DFT results

Compound & Space group & Case & Theory & Remark & Result \\
\hline
Cr$_2$YSi$_2$ & I4/mmm & j: 0.6, double counting: fixed, bands: pbesol, kelvin: 600 & PBEsol+DMFT at 600 K with J = 0.6 eV and a fixed double counting, paramagnetic & - & DMFT gap in the paramagnetic phase 0.0 eV; DMFT mass enhancement 2.80; Sommerfeld constant per formula unit calculated within DMFT 60.7 mJ/(mol K²); largest screened local moment along one axis from paramagnetic DMFT 1.53 μB; max. local √⟨m_z²⟩ (DMFT) 2.47 μB \\
Nb$_2$Sm$_2$O$_7$ & Fd$\bar{3}$m & double counting: following, bands: r2scan, kelvin: 600 & r2SCAN+DMFT at 600 K, paramagnetic & 4f levels left out & DMFT gap in the paramagnetic phase 0.0 eV \\
RuRh$_2$O$_6$ & P4$_2$/mnm & double counting: following, bands: pbesol, kelvin: 600 & PBEsol+DMFT at 600 K, paramagnetic & - & DMFT gap in the paramagnetic phase 0.0 eV; largest screened local moment along one axis from paramagnetic DMFT 1.88 μB; max. local √⟨m_z²⟩ (DMFT) 2.38 μB \\
V$_4$BaSb$_{12}$ & Im$\bar{3}$ & j: 0.45, double counting: fixed, kelvin: 600 & PBEsol+DMFT at 600 K with J = 0.45 eV and a fixed double counting, paramagnetic & - & DMFT gap in the paramagnetic phase 0.0 eV; largest screened local moment along one axis from paramagnetic DMFT 1.80 μB; max. local √⟨m_z²⟩ (DMFT) 2.44 μB \\
VScGe & P4/nmm & double counting: fixed, bands: pbesol, kelvin: 600 & PBEsol+DMFT at 600 K with a fixed double counting, paramagnetic & - & DMFT gap in the paramagnetic phase 0.0 eV; DMFT mass enhancement 1.14; Sommerfeld constant per formula unit calculated within DMFT 13.0 mJ/(mol K²); largest screened local moment along one axis from paramagnetic DMFT 0.28 μB; max. local √⟨m_z²⟩ (DMFT) 1.90 μB \\
Cu4Co5Se8 & P4/mmm & double counting: fixed, bands: pbesol, kelvin: 600 & PBEsol+DMFT at 600 K with a fixed double counting, paramagnetic & - & DMFT gap in the paramagnetic phase 0.0 eV; DMFT mass enhancement 1.47; Sommerfeld constant per formula unit calculated within DMFT 55.0 mJ/(mol K²); largest screened local moment along one axis from paramagnetic DMFT 0.99 μB; max. local √⟨m_z²⟩ (DMFT) 1.70 μB \\
InFe$_{16}$Ti$_4$Hf$_3$ & P$\bar{4}$3m & double counting: fixed, bands: r2scan, kelvin: 600 & r2SCAN+DMFT at 600 K with a fixed double counting, paramagnetic & - & DMFT gap in the paramagnetic phase 0.0 eV; largest screened local moment along one axis from paramagnetic DMFT 0.85 μB; max. local √⟨m_z²⟩ (DMFT) 1.97 μB \\
GaCr$_3$C & Pm$\bar{3}$m & double counting: fixed, bands: pbesol, kelvin: 600 & PBEsol+DMFT at 600 K with a fixed double counting, paramagnetic & - & DMFT gap in the paramagnetic phase 0.0 eV; DMFT mass enhancement 3.20; Sommerfeld constant per formula unit calculated within DMFT 51.6 mJ/(mol K²); largest screened local moment along one axis from paramagnetic DMFT 1.61 μB; max. local √⟨m_z²⟩ (DMFT) 2.53 μB \\
V$_2$NbSe$_6$ & P$\bar{3}$1m & double counting: fixed, bands: r2scan, kelvin: 600 & r2SCAN+DMFT at 600 K with a fixed double counting, paramagnetic & - & DMFT gap in the paramagnetic phase 0.0 eV; largest screened local moment along one axis from paramagnetic DMFT 0.95 μB; max. local √⟨m_z²⟩ (DMFT) 2.00 μB \\
AuPd$_6$Fe & P4/mmm & - & r2SCAN+DMFT at 600 K with a fixed double counting, paramagnetic & - & DMFT gap in the paramagnetic phase 0.0 eV; max. local √⟨m_z²⟩ (DMFT) 3.30 μB; largest screened local moment along one axis from paramagnetic DMFT 3.20 μB \\
Ti$_2$RaSb$_2$ & I4/mmm & double counting: fixed, bands: pbesol, kelvin: 600 & PBEsol+DMFT at 600 K with a fixed double counting, paramagnetic & - & DMFT gap in the paramagnetic phase 0.0 eV; DMFT mass enhancement 1.66; Sommerfeld constant per formula unit calculated within DMFT 28.6 mJ/(mol K²); largest screened local moment along one axis from paramagnetic DMFT 0.69 μB; max. local √⟨m_z²⟩ (DMFT) 1.77 μB \\
Cr$_4$ScLuSi$_4$ & P4/mmm & double counting: fixed, bands: pbesol, kelvin: 600 & PBEsol+DMFT at 600 K with a fixed double counting, paramagnetic & - & DMFT gap in the paramagnetic phase 0.0 eV; DMFT mass enhancement 2.07; Sommerfeld constant per formula unit calculated within DMFT 72.7 mJ/(mol K²); largest screened local moment along one axis from paramagnetic DMFT 1.03 μB; max. local √⟨m_z²⟩ (DMFT) 2.22 μB \\
Rh$_2$Fe$_2$ThYGeSi$_3$ & P4mm & double counting: fixed, bands: pbesol, kelvin: 600 & PBEsol+DMFT at 600 K with a fixed double counting, paramagnetic & - & DMFT gap in the paramagnetic phase 0.0 eV; DMFT mass enhancement 2.40; Sommerfeld constant per formula unit calculated within DMFT 59.2 mJ/(mol K²); largest screened local moment along one axis from paramagnetic DMFT 1.50 μB; max. local √⟨m_z²⟩ (DMFT) 2.19 μB \\
Co3Rh4ZnAl4 & P4/mmm & double counting: fixed, bands: r2scan, kelvin: 600 & r2SCAN+DMFT at 600 K with a fixed double counting, paramagnetic & - & DMFT gap in the paramagnetic phase 0.0 eV; largest screened local moment along one axis from paramagnetic DMFT 1.27 μB; max. local √⟨m_z²⟩ (DMFT) 1.74 μB \\
Fe$_4$Nb$_2$Hf$_2$Ge$_3$Si$_4$ & Cmm2 & - & PBEsol+DMFT at 600 K with a fixed double counting, paramagnetic & - & DMFT gap in the paramagnetic phase 0.0 eV; DMFT mass enhancement 2.70; Sommerfeld constant per formula unit calculated within DMFT 128.7 mJ/(mol K²); max. local √⟨m_z²⟩ (DMFT) 2.14 μB; largest screened local moment along one axis from paramagnetic DMFT 1.40 μB \\
FeTi$_6$C$_7$ & R$\bar{3}$ & double counting: fixed, bands: pbesol, kelvin: 600 & PBEsol+DMFT at 600 K with a fixed double counting, paramagnetic & - & DMFT gap in the paramagnetic phase 0.0 eV; DMFT mass enhancement 1.62; Sommerfeld constant per formula unit calculated within DMFT 25.7 mJ/(mol K²); largest screened local moment along one axis from paramagnetic DMFT 0.85 μB; max. local √⟨m_z²⟩ (DMFT) 1.88 μB \\
D022 Ni$_3$Cr & - & double counting: fixed, bands: r2scan, kelvin: 600 & r2SCAN+DMFT at 600 K with a fixed double counting, paramagnetic & - & DMFT gap in the paramagnetic phase 0.0 eV; largest screened local moment along one axis from paramagnetic DMFT 1.50 μB; max. local √⟨m_z²⟩ (DMFT) 2.52 μB \\
Be$_3$Mn & R$\bar{3}$m & - & PBEsol+DMFT at 600 K with a fixed double counting, paramagnetic & - & DMFT gap in the paramagnetic phase 0.0 eV; DMFT mass enhancement 3.82; Sommerfeld constant per formula unit calculated within DMFT 41.3 mJ/(mol K²); max. local √⟨m_z²⟩ (DMFT) 2.60 μB; largest screened local moment along one axis from paramagnetic DMFT 1.85 μB \\
MgFeTe2 & P-3m1 & double counting: fixed, bands: pbesol, kelvin: 600 & PBEsol+DMFT at 600 K with a fixed double counting, paramagnetic & - & DMFT gap in the paramagnetic phase 0.0 eV; largest screened local moment along one axis from paramagnetic DMFT 3.09 μB; max. local √⟨m_z²⟩ (DMFT) 3.17 μB \\
Mn$_2$TiGeC & Cmcm & double counting: fixed, bands: r2scan, kelvin: 600 & r2SCAN+DMFT at 600 K with a fixed double counting, paramagnetic & - & DMFT gap in the paramagnetic phase 0.0 eV; DMFT local moment m$_{loc}$ on long timescales 1.48 μB; instantaneous on-site magnetic moment m$_{inst}$ (DMFT) 2.41 μB \\
Ti$_3$ZrN$_4$ & Pm$\bar{3}$m & - & r2SCAN+DMFT at 600 K with a fixed double counting, paramagnetic & - & DMFT gap in the paramagnetic phase 0.0 eV; DMFT mass enhancement 1.21; Sommerfeld constant per formula unit calculated within DMFT 9.6 mJ/(mol K²); max. local √⟨m_z²⟩ (DMFT) 1.45 μB; largest screened local moment along one axis from paramagnetic DMFT 0.10 μB \\
FeThC & P4$_2$/mmc & double counting: fixed, bands: r2scan, kelvin: 600 & r2SCAN+DMFT at 600 K with a fixed double counting, paramagnetic & - & DMFT gap in the paramagnetic phase 0.0 eV; largest screened local moment along one axis from paramagnetic DMFT 0.86 μB; max. local √⟨m_z²⟩ (DMFT) 1.90 μB \\
FeMn$_2$MoZr$_2$ & Cmcm & double counting: fixed, bands: r2scan, kelvin: 600 & r2SCAN+DMFT at 600 K with a fixed double counting, paramagnetic & - & DMFT gap in the paramagnetic phase 0.0 eV; largest screened local moment along one axis from paramagnetic DMFT 1.24 μB; max. local √⟨m_z²⟩ (DMFT) 2.40 μB \\
Ti7Mn8Sn5 & P4/m & - & r2SCAN+DMFT at 600 K with a fixed double counting, paramagnetic & - & DMFT gap in the paramagnetic phase 0.0 eV; instantaneous on-site magnetic moment m$_{inst}$ (DMFT) 2.89 μB \\